formula	system	theory	remark	avg. bond length (stretching bonds) [Å]
α-cristobalite SiO2(101) slab bearing 4.9 single silanols (≡Si-OH) per square nanometer of surface	band of the symmetric N-C stretch of CH3 bonded to N (3 modes per cell) at the reacting site after the step La-O-H* + Hf(NMe2)4 → La-O-Hf(NMe2)3* + HNMe2 (earlier: LaCp3 binds at O-H and loses Cp as CpH, then H2O replaces the grafted group's Cp with OH, releasing CpH (twice)), supercell cross-section 1.6 nm²	GGA-PBEsol	another conformer than in r2SCAN+rVV10; other bonds also changed, which the equation doesn't show; the product may have lower forms	1.450